r2SCAN+rVV10 gives Ni(BrO4)2·6H2O (P-3) a quadrupole coupling size (Br) of 1.67 MHz and a highest NQR line (Br) of 0.835 MHz. r²SCAN gives La2Pd4ZnGa3 (P-4m2) a mean Bader charge (La) of 1.60 e, a mean Bader charge (Pd) of -0.94 e, a mean Bader charge (Zn) of 0.13 e and a mean Bader charge (Ga) of 0.14 e. r2SCAN+rVV10 gives C2H5AgN2O5 (P21/c, monoclinic) a density of 3.00 g/cm³. r²SCAN predicts that PdRhNiZr (Pmmm, orthorhombic) has a colour CIELAB (L*) of 82, a colour CIELAB (a*) of -2, a colour CIELAB (b*) of -3 and a colour CIELAB (C*) of 4. r²SCAN predicts that SmRh2Si2 (I4/mmm) has an electrons per atom (filled shells, Sm 5d) of 2.2, a band centre from the Fermi level (filled shells, Sm 5d) of -2.89 eV, an electrons per atom (filled shells, Rh 4d) of 8.3, a band centre from the Fermi level (filled shells, Rh 4d) of -3.41 eV, an electrons per atom (filled shells, Si 3p) of 2.8 and a band centre from the Fermi level (filled shells, Si 3p) of -3.89 eV. r²SCAN gives Zn2AuPd8 (C2/m, monoclinic) a states at Fermi level with spin-orbit coupling of 0.68 per eV per atom. r²SCAN predicts that In2PdLa2 (C2/m, monoclinic) has a resistivity times mean free path along worst axis of 58.0 ×10⁻¹⁶ Ω m². r2SCAN+rVV10 predicts that ZrBr2 (R3m, rhombohedral) has a volume of 24.9 Å³/atom. r2SCAN+rVV10 gives SiS2-type BeBr2 a field gradient Vzz (Be) of 0.00 ×10²¹ V/m², a field gradient Vzz (Br) of -22.7 ×10²¹ V/m², a field gradient's asymmetry (Br) of 0.13, a quadrupole coupling size (Br) of 170 MHz and a highest NQR line (Br) of 85.0 MHz. r²SCAN predicts that Zn3CuY (Cmcm, orthorhombic) has a nearest neighbours (Cu–Zn) of 2.38 Å and a nearest neighbours (Y–Cu) of 3.06 Å. r²SCAN predicts that Pd5Ba2Si4 (Fmmm, orthorhombic) has an electrons per atom (filled shells, Ba 5p) of 6.0, a band centre from the Fermi level (filled shells, Ba 5p) of -13.75 eV, an electrons per atom (filled shells, Pd 4d) of 9.3, a band centre from the Fermi level (filled shells, Pd 4d) of -3.77 eV, an electrons per atom (filled shells, Si 3p) of 3.0 and a band centre from the Fermi level (filled shells, Si 3p) of -3.31 eV. r²SCAN predicts that CsC2AsH6Se2 (C2/c) has a mean Bader basin volume (Cs) of 42.4 Å³, a mean Bader basin volume (C) of 13.1 Å³, a mean Bader basin volume (As) of 15.6 Å³, a mean Bader basin volume (H) of 7.3 Å³ and a mean Bader basin volume (Se) of 45.4 Å³.